| Formula | Space group | Case | Theory | Remark | Result |
|---|---|---|---|---|---|
| amorphous In-Ga-Zn oxide (In:Ga:Zn = 1:2:1) | - | In atom (bonded to 5 O at 2.06 to 2.37 Å), defect-free, quenched sample 2 | HSE06 on r2SCAN geometries | such values missed their lab check, which had only other elements; a learned potential made the glass | quadrupole coupling C_Q of ¹¹⁵In -261 MHz |
| hydroxylated monoclinic ZrO2(-111), with 4.5 bridging OH per nm² | - | bis(ethylcyclopentadienyl)ruthenium adsorbed on a full inhibitor layer of acetylacetone (enol) (bound by Hacac + OH* → C5H7O2* + H2O; 3.0 per nm²), 1.33 nm² cell | HSE06-D3(BJ)//r2SCAN+rVV10 | not checked against measurements | molecular adsorption energy (negative if bound) -0.70 eV |
| gaseous Mo(CO)5(CNMe) | - | name: pentacarbonyl(methyl isocyanide)molybdenum | ωB97X-D3(BJ) | - | Hirshfeld charge on the Mo atom 0.17 e; least positive Hirshfeld charge on one carbonyl ligand -0.09 e; most positive Hirshfeld charge on one carbonyl ligand -0.06 e; Hirshfeld charge on the methyl isocyanide ligand 0.14 e |
| amorphous In-Ga oxide (In:Ga = 1:2) | - | O atom (bonded to 1 In and 2 Ga; 2.62 Å from the defect) at an O vacancy (charge 0; the missing O was bonded to 1 In and 2 Ga; nearest metals Ga at 1.6 Å, Ga at 1.7 Å, In at 2.2 Å, In at 3.3 Å and Ga at 3.5 Å) | LAK on r2SCAN geometries | such values missed their lab check; a learned potential made the glass | quadrupole coupling C_Q of ¹⁷O 5.77 MHz |
| bare W(110) | - | tetrakis(dimethylamido)molybdenum adsorbed on a full inhibitor layer of bis(dimethylamino)dimethylsilane (bound by SiMe2(NMe2)2 → SiC4H12N* + C2H6N*; 1.3 per nm²), 1.48 nm² cell | rev-vdW-DF2//r2SCAN+rVV10 | not checked against measurements | molecular adsorption energy (negative if bound) -0.57 eV |
| gas-phase reaction Pb(OH)4 → Pb(OH)3 + OH | - | - | PBE0-D3(BJ) | not checked against measurements | bond dissociation enthalpy at 298 K 228.8 kJ/mol; reaction entropy at 298 K and 1 bar 155 J/(mol K) |
| aqueous conversion of [Ce(C2H5NO2)(OH)(H2O)5]³⁺ (distorted dodecahedral, singlet, ligand bound by 2 carboxyl O, protonated at amine N) to [Ce(C2H5NO2)(OH)(H2O)6]³⁺ (dodecahedral, singlet, ligand bound by 1 carboxyl O, protonated at amine N) | - | balanced by liquid water; ligand, in any protonation state: glycinate | LC-ωPBE-D3(BJ)/SMD//B3LYP-D4 with no outer waters | not checked against measurements | standard Gibbs energy change at 25 °C 10.3 kJ/mol |
| gaseous Mn(CO)5 | - | name: pentacarbonylmanganese | r2SCAN-D4//ωB97X-D3(BJ) | not checked against measurements | vertical ionization energy 8.04 eV |
| non-crystalline InGaZnO4 | - | O atom (bonded to 2 In and 1 Ga; 3.88 Å from the defect) at an O vacancy holding one H (charge +1; as H on metal; the missing O was bonded to 1 Ga and 2 Zn; nearest metals Ga at 1.7 Å, Zn at 2.2 Å, Zn at 2.3 Å, Ga at 3.2 Å and Ga at 3.4 Å) | HSE06 on r2SCAN geometries | such values missed their lab check; a learned potential made the glass | quadrupole coupling C_Q of ¹⁷O -5.11 MHz |
| gas-phase dissociation TiCl2(OEt) → TiCl2 + OEt | - | - | B2GP-PLYP-D3(BJ)//ωB97X-D3(BJ) | not checked against measurements; a structure keeps a stray imaginary mode | bond dissociation energy at 0 K 4.63 eV |
| clean Cu2O(111) surface | - | ordered monolayer of the thiol C7H8S (R-SH → RS* + H*, R = benzyl, H* on a surface anion), 4.84 molecules per nm², 3 per cell | rev-vdW-DF2 | this kind of calculation missed its lab check; such tilts were far too large; a non-stoichiometric surface may be more stable; the molecules pull a cation off the surface, and may etch it | mean tilt of the tails from the surface normal 23 degrees |
| w-aluminum nitride | - | P dopant on an Al site (P_Al), charge -1, spin 1/2, about Cs symmetry, nucleus: P with 2 N at 1.77 Å, part of the defect and with the most spin | PBEsol on HSE06 geometries | this charge is never the stable one; the isotropic part lacks core polarization; in a test radical the isotropic part was over 25% off the all-electron value | isotropic ³¹P hyperfine coupling a 435 MHz; axial ³¹P hyperfine coupling b (A∥ = a + 2b) 200 MHz |
| In-Ga-O in the amorphous phase (In:Ga at. ratio 1:5) | - | In atom (bonded to 5 O; 3.96 Å from the defect) at an O vacancy holding two H (charge +2; as one H on metal and a hydroxyl; the missing O was bonded to 3 Ga; nearest metals Ga at 2.0 Å, Ga at 2.2 Å, Ga at 2.6 Å, Ga at 3.2 Å and Ga at 3.4 Å) | r2SCAN | such values missed their lab check, which had only other elements; a learned potential made the glass | quadrupole coupling C_Q of ¹¹⁵In -174 MHz; field-gradient asymmetry η 0.83 |
| Al3Sc | Pm-3m | Mg migration by the vacancy mechanism, on Al's site, paired with a vacancy of Al, rich limits set by the pure elements or spontaneous vacancies, ignoring other compounds | RPBE on r2SCAN geometries | the same calculation in r2SCAN missed its lab check; diffusion in real samples may be far faster | activation energy of diffusion with equilibrium vacancies (Al-rich) 2.32 eV; activation energy of diffusion with equilibrium vacancies (Sc-rich) 1.73 eV |
| single Ir adatom on fcc Co(100) | - | - | RPBE | - | energy change on exchange with a surface atom -0.293 eV |
| clean C(100)-(2×1) surface of diamond, with symmetric dimers, after uptake of 2.0 H atoms/nm² | - | 1.01 nm² cell | r2SCAN+rVV10 | r2SCAN+rVV10's magnetism here may be an artefact | mean Bader charge before the modification (surface C bonded to 1 H of the added atoms) -0.04 e; mean Bader charge after the modification (surface C bonded to 1 H of the added atoms) 0.03 e; mean length of the intact back bonds to C before the modification (surface C bonded to 1 H of the added atoms) 1.469 Å; mean length of the intact back bonds to C after the modification (surface C bonded to 1 H of the added atoms) 1.559 Å |
| SiHI on Ni-terminated δ-Ni2Si(100), indexed with b < a < c | - | - | RPBE//rev-vdW-DF2 | the same calculation in rev-vdW-DF2 missed its lab check | formation energy (against SiH4(g), HI(g) and H2(g)) -1.70 eV |
| non-crystalline Rh65N35 | - | melt-quenched, atoms at rest | r2SCAN + Kubo-Greenwood on PBEsol geometries | this method missed its lab check on glasses; some light atoms bonded to each other; partly a metal with trapped N2 molecules; not fully relaxed; a learned potential made the glass | residual resistivity 161 μΩ cm |
| gaseous RuHBr2 | - | - | PBE0-D3(BJ) | - | Ru-H distance (centre to ligand) 1.555 Å; Ru-Br distance (centre to ligand) 2.345 Å; intrinsic atomic orbital charge on the central Ru 0.74 e; Bader charge on the central Ru 0.86 e |
| thermal ALD of Mo on Mo(110) using MoO2F2 and CH3OH | - | doses: 10 Pa for 2 s then 100 Pa for 10 s, with 5 s purges | a mean-field microkinetic model on r2SCAN+rVV10//rev-vdW-DF2 (worse than guessing on published processes) | this model missed its lab check; saturation is unsure, as dense layers rebuild the surface; no growth of Mo; that may be false, as this functional puts deposition too far uphill; not yet steady | net Mo growth per cycle (200 °C) 0.00 atoms/nm² |
| tetragonal ZrO2:Y,V (P42/nmc, 3.12% Y and 3.12% V relative to all cations) | - | stress-free, one quasi-random Zr30YVO64 cell | HSE06 | not checked against measurements | mean optical permittivity 4.74 |
| removal of one fluorine atom from an isolated GaF(OH) molecule to leave Ga(OH) | - | - | ωB97M-V//ωB97X-D3(BJ) | not checked against measurements | bond dissociation energy at 0 K 3.12 eV |
| thermal ALD TiSi (substrate: TiSi(210) with b < c < a, termination: Si, pulse order: TiBr4, SiH4) | - | doses: 10 Pa for 2 s then 100 Pa for 10 s, with 5 s purges | a mean-field microkinetic model on optB88-vdW//rev-vdW-DF2 (worse than guessing on published processes) | this model missed its lab check; no growth of TiSi; that may be false, as this functional puts deposition too far uphill | net Si growth per cycle (400 °C) 0.0055 atoms/nm²; net Ti growth per cycle (400 °C) 0.00 atoms/nm² |
| TiSi2(001) (Strukturbericht C54, clean surface) | - | N atom (bonded to N, and to Si and 2 Ti of the surface; one of 2 alike) of intact adsorbed N2, coverage 0.64 per nm² | PBEsol ΔSCF on r2SCAN+rVV10 geometries | not checked against measurements; the thin slab distorts; the surface is metastable, as it has a lower form; a bond of the surface opens | core-level N 1s binding-energy shift (relative to N bonded to N in gaseous N2, after adding the adsorbate-free surface's work function) -7.72 eV |
| scandium-doped wurtzite GaN, 25% of cation sites, column-ordered along the c direction | - | stress-free, Ga36Sc12N48 cell, uniform polarization reversal through the layered hexagonal structure | LDA | - | spontaneous polarization (half the charge switched along c) 123.2 μC/cm² |
| gas-phase reaction Pt(CH3)2(cod) → Pt(CH3)(cod) + CH3 | - | cod: 1,5-cyclooctadiene | a collision-limit estimate on r2SCAN-D4//PBE0-D3(BJ) with Lindemann falloff | not checked against measurements | log10 of an upper bound on the rate constant in s⁻¹ (300 °C, in 100 Pa of N2) -6.3 |
| Si(001) surface covered with Si2N2O | - | Si dangling bond (backed by three Si, a centre of the Pb family) near the interface, 0.8 Å into the Si from interface 1, total charge 0, reaction: Si• + H2 → Si-H + H | HSE06 | one path at one site in one model; the released atom ends up bonded, not free; an end point may not be fully relaxed; this method missed its lab check | forward barrier 0.96 eV |
| the reaction CH3C(CH)NC* + O* → CH3C(C)NC* + OH* on Ni(111) | - | - | rev-vdW-DF2 | not checked against measurements | reaction energy (each species adsorbed separately) -0.05 eV |
| gaseous GeCl3(dmp) | - | name: trichloro(3-dimethylaminopropyl)germane | ωB97X-D3(BJ) | - | zero-point energy 4.764 eV |
| cyclo[CH(SiI2)CHCHCHCH]/NiSi2(111) adsorption system (Si-terminated surface) | - | - | r2SCAN+rVV10//rev-vdW-DF2 | the same calculation in rev-vdW-DF2 missed its lab check | formation energy (against HI(g), SiH4(g), CH4(g) and H2(g)) 3.02 eV |
| Pca2_1 Hf0.5Zr0.5O2:(Al,Y) with 6.25% Al and 6.25% Y on the cation sublattice and 3.12% charge-compensating V_O on the O sublattice | - | stress-free, one quasi-random Hf14Zr14Al2Y2O62 cell, uniform polarization reversal through the tetragonal structure | r2SCAN+rVV10 | not checked against measurements; the tetragonal structure is distorted; the reversed state isn't stable | barrier to reach the tetragonal phase 9.4 meV per formula unit |
| Ni/Si-terminated NiSi(111) slab with Pd substituted for one of its top-layer Si atoms | - | axes b < a < c | rev-vdW-DF2 | this method missed its lab check on pure metals | substitution energy (Pd taken from solid Pd, Si returned to solid Si) 0.68 eV; segregation energy (from the like site 4.9 Å deep, negative if this site is favored) -0.66 eV |